compound  space group  case  functional  calculated energy band gap [eV]
Re$_{3}$Co intermetallic  P6$_{3}$/mmc  -  DFT-PBEsol  0.00
AlAs (aluminum arsenide)  -  (110) slab, about 12 Å thick, with Sb for the outermost As  DFT (LDA)  0.49